DFT results

## Zn2SeS [P-4m2], electrons
HSE06 with spin–orbit coupling results
Seebeck coefficient α for a doping density of 1e+18/cm³ at 600 K: -359 μV/K
Seebeck coefficient α for a doping density of 1e+19/cm³ at 600 K: -175 μV/K
Seebeck coefficient α for a doping density of 1e+20/cm³ at 600 K: -54 μV/K